- Pd5AlSi (P4/mmm): r²SCAN density ρ 9.40 g/cm^3, E_hull (compound itself excluded from the hull) 22 meV/atom, cohesive energy per atom 4.79 eV atom⁻¹, density of states at the Fermi energy 0.25 per eV per atom
- PdAsS (P2_13): r²SCAN calculated bandgap 0.00 eV
- SrTa2As2O9 (R-3m): r²SCAN calculated bandgap 3.82 eV
- K2Ta5N8 (P2/m): r²SCAN density ρ 9.59 g/cm^3, E_hull (compound itself excluded from the hull) 118 meV/atom, cohesive energy per atom 6.41 eV atom⁻¹, density of states at the Fermi energy 0.25 per eV per atom
- HfZnGa2 (I4/mmm): r²SCAN ΔEf -0.35 eV atom⁻¹
- PrBi8Fe7(BO3)16 (P1): r²SCAN+U bulk modulus K 137 GPa
- ordered In0.25Al0.75P (P6_3mc), (11-20) slab: r²SCAN specific surface energy 0.86 J m-2
- MgCrO4 (C2/m): HSE06 calculated bandgap 3.78 eV
- Cu29Be3Ge4 (C2/m), (31-6) slab: learned potential, on a structure that it relaxed and DFT didn't ΔE_Cl* (MLFF energy and relaxation, not DFT-relaxed) -1.42 eV, MLIP adsorption energy of OH at the MLIP-relaxed geometry, without DFT relaxation -1.34 eV, Cl adsorption energy minus OH adsorption energy from a machine-learned potential (geometry optimised with that potential, not DFT) -0.09 eV
- Cu3O4 (P-1), (110) slab: r²SCAN specific surface energy 0.72 J m-2
- RhAl (Pnma), (010) slab: r²SCAN work function φ 4.19 eV
- Na2Pd2N (P4/mmm): r²SCAN bulk modulus K 89 GPa
- CsNd2CuSe4 (P2/m): HSE06 (remark: 4f levels left out) calculated minimum vertical gap between the valence and conduction bands 2.20 eV, calculated band gap with SOC 2.03 eV
- Y3BiO7 (P-1), (012) surface: r²SCAN ionization energy 6.26 eV
- Cs2AuH2 (I4/mmm): r²SCAN+rVV10 (remark: the magnetic order is undecided) magnetization M 0.08 μB/atom
- zinc-blende SiC, (110) slab: band alignment in G0W0 (on r²SCAN's bands) G0W0 ionization potential of the most stable surface 7.08 eV, G0W0 electron affinity 4.51 eV; vs experiment: SiC (3C, F-43m): electron affinity 3.8 eV; SiC (cubic, F-43m): ionisation energy 7 eV (photoemission threshold)
- orthorhombic NdCoO3 (Pnma), (112) slab, spin-restricted: r²SCAN (remark: 4f levels left out) ionization energy 5.42 eV
- Na2SrO2 (P-3m1): r²SCAN+rVV10 magnetization M 0.00 μB/atom
- InSe (C2/m): rev-vdW-DF2 V/N 30.2 Å^3/atom
- K4HgCdTe2 (R-3m): r²SCAN+rVV10 bulk modulus K 18 GPa
- Bi2HgO4 (P-1), ion: O, by: vacancy, directions: 1: r²SCAN+rVV10 (on a learned potential's structures, which DFT didn't relax again where its forces were small, with any size correction from that potential's own relaxations) O vacancy migration barrier along the lowest-energy path 0.13 eV
- inverse Heusler Mn2CoSi (F-43m): r²SCAN average energy of a set of vacancies 0.47 eV
- TiNi3-type ThPd3: r²SCAN density ρ 12.36 g/cm^3, E_hull (compound itself excluded from the hull) -100 meV/atom, cohesive energy per atom 5.51 eV atom⁻¹, density of states at the Fermi energy 0.22 per eV per atom
- Mg8Co3Mn3O16 (C2/m): r²SCAN+U maximum magnetic moment on an individual atom 4.20 μ_B, magnetization 0.31 T, ferromagnetic stabilization energy relative to the lowest competing magnetic order -10 meV per magnetic atom
- PbBi4Si5O18 (Pm): r²SCAN density ρ 6.01 g/cm^3, E_hull (compound itself excluded from the hull) 53 meV/atom, cohesive energy per atom 5.26 eV atom⁻¹
- LaIrIn (Pnma): r²SCAN magnetization M 0.00 μB/atom
- Zr4N5Te (P-3m1): r²SCAN ΔEf -1.57 eV atom⁻¹
- Ba3InAs3 (Pnma): HSE06 calculated bandgap 1.05 eV
- ZnO (P6_3/m): HSE06 calculated minimum vertical gap between the valence and conduction bands 2.72 eV, density ρ 4.70 g/cm^3, E_hull (compound itself excluded from the hull) 75 meV/atom; vs experiment: ZnO (P63mc): band gap 3.44 eV (0 K, direct); ZnO (hexagonal (6mm), P63mc): density 5.68 g/cm³ (single crystal)
- TiCo6Al (Fm-3m): r²SCAN average energy of a set of vacancies 1.50 eV
- Ge2Si5H2 (Aem2): r²SCAN+D4 ΔEf 0.03 eV atom⁻¹
- CaCu4Sn (F-43m): PBEsol magnetization M 0.00 μB/atom